Calculated properties

fluorinated monoclinic HfO2(-111), with 18.3 F per nm², Si atom (bonded to H and 3 N) of intact adsorbed SiH(NMe2)3, coverage 0.76 per nm² by PBEsol ΔSCF on r2SCAN+rVV10 geometries (remark: not checked against measurements; the surface is metastable, as it has a lower form; a bond of the surface opens) => ΔBE(Si 2p3/2) relative to Si bonded to H and 3 N in gas-phase SiH(NMe2)3 2.90 eV
α-germanium selenide (space group Pnma), Nb incorporated on the Ge sublattice, growth conditions chosen to minimise the dopant's formation energy, chemical potentials of -2.13 eV (Nb) and 0 eV (Ge) referenced to the elements by r2SCAN+rVV10 with HSE06 band edges (remark: not checked against measurements) => formation energy (charge +3, Fermi level at VBM) 1.81 eV, formation energy (charge +2, Fermi level at VBM) 1.77 eV, formation energy (charge +1, Fermi level at VBM) 1.88 eV, formation energy (charge 0, Fermi level at VBM) 2.33 eV, formation energy (charge -1, Fermi level at VBM) 3.45 eV, formation energy (charge -2, Fermi level at VBM) 4.79 eV
wurtzite AlN (space group P63mc), Ca on Al's site next to interstitial H, net spin 1 μB at charge +1 and 0 μB at charge 0 by r2SCAN meta-GGA (remark: such values missed their lab check) => effective vibrational energy ħΩ of the charge +1 state along the +1/0 configuration coordinate 40 meV, ΔE_rel at q = 0, initial geometry q = +1 0.70 eV, Huang–Rhys factor for lattice relaxation after the charge-state change +1 → 0, evaluated in charge state 0 12, effective vibrational energy ħΩ of the charge 0 state along the +1/0 configuration coordinate 48 meV, emission linewidth at 0 K for electron capture by the +1 charge state 0.53 eV
Cu (copper) (space group Fm-3m), germanium impurity atom on the (111) facet, 12.4 Å terraces separated by type-A steps on unreconstructed (557), with one Ge atom adsorbed in a threefold hcp terrace hollow for every 7.6 Å of step by GGA-PBEsol (remark: not checked against measurements; on a coarse k-mesh) => E − E(adatom at its most stable terrace site) 0.00 eV